{"formula": "Li₄BaBi₂", "sg": "No. 166", "xc": "HSE06 hybrid DFT", "theoretical band gap [eV]": 0.86}
{"formula": "Hf₄AuN₂S", "sg": "No. 187", "xc": "HSE06 hybrid DFT", "theoretical band gap [eV]": 0.00}
{"formula": "zinc blende InP", "xc": "rMGGAC", "theoretical band gap [eV]": 1.74, "experiment": "band gap = 1.34 eV (zinc blende, 300 K)"}
{"formula": "NaAgTe", "sg": "P63/mmc", "xc": "MVS", "theoretical band gap [eV]": 1.74}
{"formula": "VTiSi", "sg": "I4/mmm", "xc": "DFT (PBEsol)", "theoretical band gap [eV]": 0.00}
{"formula": "CsS", "sg": "No. 71", "xc": "HSE06 hybrid DFT", "theoretical band gap [eV]": 2.74}
{"formula": "RbBe₄As₃", "sg": "No. 123", "case": "on the lattice of KBe4As3", "xc": "HSE06 hybrid DFT", "theoretical band gap [eV]": 1.09}
{"formula": "ordered Na₀.₅Li₀.₅AuPbTe₂", "sg": "No. 3", "case": "-1% uniaxial strain along [100]", "xc": "r2SCAN meta-GGA", "theoretical band gap [eV]": 1.08}
{"formula": "Sr₃Bi₂Se₆", "sg": "No. 166", "case": "-1.5% uniaxial strain along [1-100]", "xc": "r2SCAN+D3(BJ)-ATM", "theoretical band gap [eV]": 1.06}
{"formula": "ordered Na₁.₇₅Li₀.₂₅Te", "sg": "No. 215", "xc": "DFT (PBEsol)", "theoretical band gap [eV]": 2.09}
{"formula": "CO₂", "sg": "No. 167", "xc": "HISS", "theoretical band gap [eV]": 9.49}
{"formula": "LaNiGa₅", "sg": "No. 123", "xc": "WC", "theoretical band gap [eV]": 0.00}